Computed values

Formula & Space group & Theory & Incompressibility [GPa] \\
\hline
BiLaSbI3 & P3 & r2SCAN+rVV10 & 10 \\